DFT results

monoclinic ZrO2, Nb_Zr, total magnetic moment 0 μB for q = +1 and 1 μB for q = 0 by hybrid DFT (HSE06) => transition level above valence band (+1/0) 3.82 eV, transition level below conduction band (+1/0) 1.47 eV
MgAl2O4 spinel in Fd-3m, interstitial Ar by hybrid DFT (HSE06) (remark: not converged with the cell's size; a lower state may be missing; the carriers may be the host's own; a charge may not be stable; the host's gap may be too narrow; this method missed its lab check) => transition level above valence band (+1/0) 2.74 eV, transition level below conduction band (+1/0) 4.44 eV